Calculated properties

With PBEsol, we obtain for an In_Zn center (site 1 of 6) in Mg2Zn6S7Se [Cm] (1 in 12) a ΔE_sub of 1.64 eV. With OFR2, we obtain for a sheet of Pt3SSe2Te3 [Cm] (1 layer) (remark: doubtful) an ionization potential (IP) of 5.79 eV. With r²SCAN+D4, we obtain for a neutral Al_i center in In2Al4P5Sb [P3m1] (36-atom cell) (remark: doubtful: the moment doesn't fit the electron count, so bands are partly filled on this k-mesh) a net spin magnetisation per cell of 0.556 Bohr magnetons and a largest local spin magnetic moment μ_spin of 0.051 Bohr magnetons. With HSE06, we obtain for a W_Zr center in ZrTa2Si2 [P4/mbm] (1 in 6) a DOS near EF (about ±0.4 eV) of 0.328 states/eV per atom. With N12, we obtain for a vanadium dopant on a tungsten site in a sheet of WOF3 (1 in 4) a DOS near EF (about ±0.4 eV) of 0.409 states/eV per atom, a spin polarization around the Fermi energy of -17.39 %, a net spin magnetisation per cell of 0.211 Bohr magnetons and a largest local spin magnetic moment μ_spin of 1.029 Bohr magnetons. Calculations on a (110) slab of AgAuSn [F-43m] (9.0 Å film) with PBEsol yield an electron work function of 4.52 eV. Calculations on a (010) slab of BaAgBiSe3 [P21/m] (4.3 Å film) with SevenNet-l3i5 (machine-learned potential) yield a surface energy σ of 0.28 J m⁻². With SG4, we obtain for InAl2NP2 [Imm2] (remark: doubtful) a directional harmonic mean hole mass ⟨1/mh*⟩⁻¹ of 0.532 m0. Calculations on a neutral La vacancy in LaAgGa6 [P4/mmm] (32-atom cell, from the pure elements) with r2SCAN yield a formation enthalpy of 3.83 eV. With LAK, we obtain for a neutral v_Mg center in MgTi2C [P63/mmc] (32-atom cell) a DOS near EF (about ±0.4 eV) of 0.640 states/eV per atom. Calculations on a neutral Mn_In center (site 2 of 2) in MnPt12In3 [P4/mmm] (32-atom cell, from the pure elements) with r2SCAN (remark: doubtful: it includes the strain energy of another functional's geometry) yield a formation enthalpy of -0.38 eV. With PBEsol, we obtain for Sc4Ni6SnGe3 [Pm] a cell volume per atom of 15.0 Å³ per atom.